formula, space group, case, method, electron affinity χ [eV]
AgAt (silver astatide), F-43m, "(110) face, t_film = 7.0 Å", HISS, 3.61
CsRbH2Cl4 (100), I422, t_film = 7.2 Å, HSE06, 1.41
CsMo3S3 (0001), P6_3/m, t_film = 8.8 Å, r²SCAN, 3.98
CuBiSeTe, R-3m, "2D sheet, 1L", rev-vdW-DF2, 4.88
Ag2GeS2Se (110), Cmc2_1, t_film = 12.0 Å, r²SCAN, 4.52
B5As3Sb2 (100), C2, t_film = 7.8 Å, HISS, 4.96
ordered CdS0.25Se0.75 (010), C2/m, t_film = 7.9 Å, PBEsol, 4.98
ordered Mg0.25Zn0.75O (110), Cmcm, t_film = 11.0 Å, HSE12s, 3.10